Computed values

According to r2SCAN+rVV10, Pnma SrHfO3(010) on Fm-3m Au(100) (remark: this method missed its lab check) has a static relative permittivity of the film normal to the interface of 28.6. According to r2SCAN+rVV10, cubic MgAl₂O₄(100) deposited on cubic Ag(100) (remark: this method missed its lab check) has a static relative permittivity of the film normal to the interface of 7.97. At the r2SCAN+rVV10 level, cubic CaF₂(110) deposited on cubic Pd(110) (remark: this method missed its lab check) shows a static relative permittivity of the film normal to the interface of 6.92. At the r2SCAN+rVV10 level, cubic Lu₂O₃(110) deposited on cubic RuAl(110) (remark: this method missed its lab check) shows a static relative permittivity of the film normal to the interface of 12.4. According to r2SCAN+rVV10, cubic LaAlO₃(110) (distorted by relaxation) deposited on cubic Mo(110) (remark: this method missed its lab check) has a static relative permittivity of the film normal to the interface of 27.5. At the r2SCAN+rVV10 level, rhombohedral AlF₃(112̄0) deposited on cubic Au(110) (remark: this method missed its lab check) shows a static relative permittivity of the film normal to the interface of 4.80. According to r2SCAN+rVV10, orthorhombic YScO₃(001) deposited on hexagonal Co(101̄1), which rearranged (remark: this method missed its lab check) has a static relative permittivity of the film normal to the interface of 24.1. According to r2SCAN+rVV10, C2/m Al2O3(100) on P63/mmc Ru(10-10) (remark: this method missed its lab check) has a static relative permittivity of the film normal to the interface of 8.11.